DFT results

Within r²SCAN+rVV10, the reaction Hf(OH)2* + 2 F* → Hf vacancy + HfF2(OH)2(g) at a top Hf atom (originally bonded to 6 F; already out on the surface, 6.3 Å from its lattice site) on fluorinated (-111) surface of monoclinic HfO₂ with 18.3 F atoms per nm² (rebuilt surface geometry, in-plane cell area 1.31 nm²) (remark: not checked against measurements; the surface has many rebuilt forms, and lower ones may exist; the surface is metastable, as it has a lower form) is found to have an E_des of the etch product of 3.18 eV.